Computed values

Mn3Fe2Si3 in P63/mcm
functional: r2SCAN
maximum local magnetic moment: 3.20 μB
magnetization: 1.54 T
magnitude of the spin polarization at the Fermi level: 21 %
min(E_non-FM) − EFM: 18 meV per magnetic atom